amorphous InGaZnO4 (cooled at 270 K/ps), 9 O atoms (those within 4 Å of the defect) at interstitial H (charge -1; as H on metal; nearest metals Zn at 1.6 Å, Zn at 2.0 Å, In at 2.7 Å, Ga at 2.8 Å and Zn at 3.1 Å) by DFT (r2SCAN) (remark: not checked against measurements; a learned potential made the glass; usually not the lowest form at this charge; includes a lasting rearrangement of the glass; without the cell's charged background, about 0.2 eV higher per unit of positive charge) → average initial-state O 1s core-level binding energy shift relative to the same atoms in the defect-free structure -0.06 eV
amorphous In-Ga oxide (In:Ga = 3:1), 10 non-hydroxyl O atoms (those within 4 Å of the defect) at interstitial H (charge -1; as a hydroxyl; nearest metals Ga at 2.5 Å, In at 2.6 Å, In at 2.9 Å, Ga at 3.0 Å and In at 3.1 Å) by DFT (r2SCAN) (remark: not checked against measurements; a learned potential made the glass; metals trap two of the electrons, and in HSE06 such forms are almost never as stable as charge +1; without the cell's charged background, about 0.2 eV higher per unit of positive charge) → average initial-state O 1s core-level binding energy shift relative to the same atoms in the defect-free structure 0.00 eV
In-Ga-Zn oxide (amorphous, 4:2:3 metal atomic ratio), 14 non-hydroxyl O atoms (those within 4 Å of the defect) at interstitial H (charge +1; as a hydroxyl; nearest metals Zn at 2.3 Å, Zn at 2.4 Å, In at 2.7 Å, In at 2.8 Å and Ga at 2.9 Å) by DFT (r2SCAN) (remark: not checked against measurements; a learned potential made the glass; the structure isn't a minimum in HSE06; includes a lasting rearrangement of the glass; without the cell's charged background, about 0.2 eV higher per unit of positive charge) → average initial-state O 1s core-level binding energy shift relative to the same atoms in the defect-free structure 0.02 eV
Ga-Zn-O in the amorphous phase (Ga:Zn at. ratio 1:2), 20 non-hydroxyl O atoms (those within 4 Å of the defect) at an O vacancy holding two H (charge +2; as one H on metal and a hydroxyl; the missing O was bonded to 2 Ga and 1 Zn; nearest metals Ga at 1.8 Å, Ga at 1.9 Å, Zn at 2.3 Å, Zn at 2.7 Å and Zn at 3.6 Å) by DFT (r2SCAN) (remark: not checked against measurements; a learned potential made the glass; without the cell's charged background, about 0.2 eV higher per unit of positive charge) → average initial-state O 1s core-level binding energy shift relative to the same atoms in the defect-free structure 0.28 eV